Task: estimate the RPBE//rev-vdW-DF2 result for the reaction NH3* + O* → NH2* + OH* on Ru(0001) precovered with 11.8 O per nm² (1.02 nm² cell) (remark: not checked against measurements).
Answer: ΔrE for separately adsorbed species 0.99 eV